Simulation summary

- amorphous In-Zn oxide (In:Zn = 5:1), O atom (bonded to 4 In; 3.77 Å from the defect) at an O vacancy with one H 2.8 Å away (charge -1; as H on metal; the missing O was bonded to 2 In and 1 Zn; the metals nearest to the vacant site are In at 1.8 Å, Zn at 1.9 Å, In at 2.5 Å, Zn at 2.7 Å and In at 3.6 Å): LAK on r²SCAN geometries (remark: such values missed their lab check; a learned potential made the glass; it may ionize in a larger cell; metals trap two of the electrons, and in HSE06 such forms are almost never as stable as charge +1) quadrupole coupling C_Q of ¹⁷O 2.14 MHz
- decomposition of surface-bound HCHO to surface-bound HCO and H on Mo(110) with 1.8 coadsorbed CH$_2$CHCHCH$_2$ per nm², lateral cell area: 1.12 nm²: harmonic transition-state theory on rev-vdW-DF2 (remark: this method missed its lab check on clean surfaces' barriers; the layer has a lower arrangement that the search missed; any barrier to entering the layer is left out) log10 of the reaction probability per collision from the gas (300 °C, if the layer doesn't block it) 0.0
- Ta→Ni substitution (Ta in place of Ni) at the Σ3 (112)[1$\bar{1}$0] symmetric tilt GB in CsCl-structure NiAl, most open Ni substitutional site, solute coverage 1/0.80 nm⁻²: r2SCAN meta-GGA (remark: not checked against measurements) segregation energy from a substitutional site in bulk NiAl (negative if bound) -0.85 eV
- Ta (Im-3m), interstitial P, under 1 bar each of PH3 and H2, if no compound forms: RPBE on rescaled r²SCAN geometries (remark: not checked against measurements) log10 of the solubility in P atoms per host atom (100 °C) -4.5, log10 of the solubility in P atoms per host atom (400 °C) -2.1
- H$_3$O⁺-assisted cleavage of the Ge–O bond by HF in water for the Ge(OH)-OGeOH cluster model of GeO, 1 M pre-complexed etchant, +3 explicit H2O, associative route: ωB97M-V/SMD//B3LYP-D4 (remark: this method missed its lab check) electronic energy of the first intermediate relative to the separated reactants (adduct) -97.8 kJ/mol, electronic energy of the second transition state relative to the separated reactants (Ge-F forms, Ge-O breaks and H transfer) -70.6 kJ/mol, electronic energy of the second intermediate relative to the separated reactants (adduct) -108.5 kJ/mol, electronic energy of the third transition state relative to the separated reactants (H transfer) -102.9 kJ/mol, electronic energy of the third intermediate relative to the separated reactants (adduct) -115.6 kJ/mol, electronic energy of the fourth transition state relative to the separated reactants (Ge-O forms and Ge-O breaks) -97.8 kJ/mol
- diffusion of the pair of substitutional Sn and a vacancy on Si sites along the (113) twin boundary in C54 TiSi2, a < b < c: DFT (PBEsol) (remark: not checked against measurements) segregation energy from the same defect in bulk TiSi2 (negative if bound) -2.69 eV
- monoclinic HfO$_2$ (P2$_1$/c), Zr$_{\mathrm{Hf}}$-H$_{\mathrm{i}}$, charge 0, spin 1/2, about C1 symmetry, nucleus: H with 1 O at 0.98 Å and 1 Zr at 2.34 Å, part of the defect, 2.34 Å from the atom with the most spin: r²SCAN on HSE06 geometries (remark: this charge is never the stable one) isotropic ¹H hyperfine coupling a 8.45 MHz, axial ¹H hyperfine coupling b (A∥ = a + 2b) 3.01 MHz, net spin on the atom (in its Voronoi cell) 0.014 electrons
- α-Al$_2$O$_3$, Na$_{\mathrm{Al}}$, charge +1, spin 3/2, about C3 symmetry, nucleus: Na with 6 O at 2.12 to 2.23 Å, part of the defect, 2.12 Å from the atom with the most spin: PBEsol on HSE06 geometries (remark: the ground state is unsure) quadrupole coupling eQVzz/h of ²³Na 2.33 MHz, net spin on the atom (in its Voronoi cell) 0.034 electrons
- OH-bearing amorphous InGaZnO$_4$ in reconstructed form, with HF added at 5.2 per nm², recoil ejection of F from the surface, F recoil perpendicular to and away from the surface, site 0.69 Å below the outermost atom, 1 F–Zn surface bond, cell area 1.16 nm², 0 K: r2SCAN meta-GGA (remark: not checked against measurements; a learned potential made the glass) frozen-atom removal energy (to take neutral F far away with every atom frozen) 6.06 eV
- interstitial H in amorphous In-Ga-O with an In/Ga atomic ratio of 1/5: HSE06 (relaxed in HSE06) + transition-state theory with r²SCAN prefactors (remark: a learned potential made the glass; the activation energy is too high, to judge by measurements) standard deviation over samples of the activation energy of the defect's diffusivity (charge +1, 100 to 400 °C) 0.13 eV
- clean Ru(0001), one impact of a neutral 35 eV Ar atom, normal impact on a slab at 0 K, aimed 0.1 Å away from the topmost Ru, with a top Ru atom 0.10 Å off the incident axis and another Ru, 2.0 Å deep, 1.48 Å off it, taken when the force acting on the projectile is strongest: PBEsol on r²SCAN geometries (remark: not checked against measurements; one trajectory, not a mean) potential energy (relative to the slab at rest and the projectile far away) 25.00 eV
- amorphous Ga-Zn mixed oxide with a molar Ga-to-Zn ratio of 5:1, O atom (neighbours Ga at 1.87 Å (which has 4 O), Ga at 1.88 Å (4 O), Zn at 1.93 Å (4 O); 2.53 Å from the defect) at an O vacancy (charge 0; the missing O was bonded to 2 Ga and 1 Zn; nearest metals Ga at 1.6 Å, Ga at 1.6 Å, Zn at 2.3 Å, Ga at 2.9 Å and Ga at 3.2 Å): LAK ΔSCF on r²SCAN geometries (remark: not checked against measurements; a learned potential made the glass) core-level O 1s binding-energy shift (relative to its element's mean in the defect-free film) 0.31 eV
- Si (Fd-3m) with Zn on 3.12% of the Si sites (1.5×10²¹ cm⁻³), periodic array of neutral dopants, at the undoped r2SCAN lattice, no spin-orbit coupling: LAK on r²SCAN geometries (remark: not checked against measurements) dopant scattering potential for holes (rms matrix element times cell volume, between states 0.82 Å⁻¹ apart and 0.32 eV from the band edge) 200 eV Å³
- 4H-SiC (P63mc), vanadium (V, which isn't a vacancy) on Si's site next to interstitial C, 4H polytype, charge +1, spin 1, on the quasi-cubic site of Si, about C3v symmetry, nucleus: V with 5 C at 1.75 to 2.24 Å and 3 Si at 2.58 Å, part of the defect and with the most spin: DD-PBE0 on HSE06 geometries (remark: the ground state is unsure) net spin on the atom (in its Voronoi cell) 0.898 electrons
- zinc-blende CdTe, Sn$_{\mathrm{Cd}}$, charge +2, atom: Cd with 4 Te at 2.81 to 2.96 Å, 4.7 Å from the defect: r²SCAN ΔSCF (remark: such values missed their lab check, which had only other elements) core-level Cd 3d binding-energy shift (relative to the perfect crystal) 0.57 eV, initial-state part of the Cd 3d shift (relative to the perfect crystal) 0.58 eV, final-state (screening) part of the Cd 3d shift (relative to the perfect crystal) -0.01 eV
- the gas-phase dissociative electron attachment e⁻ + GaMe2(OAc) → GaMe2⁻ + OAc: CCSD(T)//ωB97X-D3(BJ) (remark: not checked against measurements) thermochemical threshold energy at 0 K 4.12 eV
- Al(CH$_3$)$_3$I* + Cu* → Al(CH$_3$)$_2$I* + Cu(CH$_3$)* on θ-CuAl$_2$(101) with mixed Al/Cu termination: harmonic transition-state theory on RPBE//rev-vdW-DF2 (remark: an adsorbate has partly split; the saddle is only one stage's, and another may be higher; DFT didn't follow the whole path) log10 of the backward rate constant in s⁻¹ (300 °C, per site at unit coverages) 7.2
- alpha-quartz SiO$_2$ (P3$_2$21), Zr$_{\mathrm{Si}}$-Li$_{\mathrm{i}}$, charge 0, spin 1/2, about C2 symmetry, nucleus: Zr with 4 O at 1.95 to 2.08 Å, part of the defect and with the most spin: DD-PBE0 on HSE06 geometries (remark: hardly checked against measurements for such a metal; much of the isotropic part may be the PAW potential's error; the isotropic part is numerically unsure by about 3 MHz; the orbital term is left out, and may be large; the isotropic part lacks core polarization) isotropic ⁹¹Zr hyperfine coupling a -191 MHz
- Al(acac)(CH$_3$)(ads) → Al(CH$_3$)(ads) + acac(ads) on Rh(100), acac: acetylacetonate: rev-vdW-DF2 (remark: this method missed its lab check) activation barrier from the adsorbed reactant 1.14 eV
- Si(110), with one H on each top Si atom, etch step (*Si)Si(OH)3 + H2O2(g) → *Si(OH) + Si(OH)4(g) (H2O2 breaking the last Si-Si back bond; once the site has reacted with 2 H2O), 1.25 nm² cell: r²SCAN+rVV10 (remark: its k-points omit Γ, so the gap may be too wide; may include the relief of strain in an etched pit) highest occupied level of the slab (after the step, with any gaseous product gone, relative to vacuum) -5.27 eV, lowest unoccupied level of the slab (after the step, with any gaseous product gone, relative to vacuum) -3.18 eV
- cubic Y$_2$O$_3$, Zn$_{\mathrm{Y}}$, charge +1, spin 1, on the Y site with 6 O at a mean 2.28 Å, about C2 symmetry, nucleus: O with 1 Zn at 2.00 Å and 3 Y at 2.29 to 2.33 Å, 3.02 Å from the atom with the most spin, mean of 2 alike: HSE06 hybrid DFT (remark: a lower, rearranged state exists) isotropic ¹⁷O hyperfine coupling a -1.45 MHz, axial ¹⁷O hyperfine coupling b (A∥ = a + 2b) -2.31 MHz, quadrupole coupling eQVzz/h of ¹⁷O -2.77 MHz, field-gradient asymmetry η 0.09, net spin on the atom (in its Voronoi cell) 0.026 electrons, net s spin on the atom (in its PAW sphere) 0.001 electrons
- reaction Ta((CH3)3CN)(N(CH3)2)N* + H* → Ta((CH3)3CN)N* + HN(CH3)2* on N-terminated ε-TaN(10-11): rev-vdW-DF2 (remark: this method puts whole depositions too far uphill) reaction energy (each species adsorbed separately) 0.96 eV
- glassy SiO_x at x = 1.75 (Si$_{40}$O$_{70}$ structural model), one HF molecule, at one cell's bottleneck, in a ring of 10 Si and 9 O atoms, centred 1.97 Å from the nearest atom of the undisturbed glass, closest contact H to O 1.49 Å: r²SCAN on r²SCAN+rVV10 geometries (remark: not checked against measurements; the glass is a bond-switching model) barrier to permeation (highest point of the easiest path through the glass, relative to the free gas) 0.22 eV, barrier to diffusion (highest point of the easiest path through the glass, relative to the lowest site) 0.57 eV
- OsAl (Pm$\bar{3}$m), K diffusing by the vacancy mechanism, Os-site substitutional–vacancy pair, vacancy also on the Os site: RPBE on r²SCAN geometries (remark: not checked against measurements) solute-vacancy binding energy (positive if they attract) 0.72 eV